First-principles data

Within r2SCAN+U, EuNi2V2O8 (R-3, no. 148) is found to have a site moments (Eu) of 6.79 μB and a site moments (V) of 0.05 μB. RbCeCu2F8 (I422, no. 97) was studied in r2SCAN+U, where its site moments (Ce) equals -0.80 μB, its site moments (Cu) equals 0.71 μB and its site moments (F) equals 0.05 μB. Within r2SCAN+U+rVV10, TlYCrCl6 (C2, no. 5) is found to have a site moments (Cr) of 3.46 μB. Within r2SCAN+U, CrV5(PO4)6 (P1, no. 1) is found to have a site moments (Cr) of 2.37 μB.